First-principles data

Q: What does DFT (PBEsol) give for Au3Cu2 [Immm]?
A: The formation energy is -0.04 eV per atom.

Task: estimate the r2SCAN+SOC result for orthorhombic YPd2Si [Pnma, #62] (remark: doubtful: it includes the strain energy of another functional's geometry).
Answer: formation energy -1.02 eV per atom